AuAg4NiSn2 (Amm2), on the lattice of AuCu4NiSn2; PBEsol; nearest-neighbor distance averaged over all atoms 2.645 Å; average distance from the Ag site to its 12 nearest neighbors 2.738 Å
W2Ir3Ru3 (P-3m1), in the unit cell of Nb2Ir3Ru3; LDA; DOS within ~0.4 eV of E_F 0.601 states/eV per atom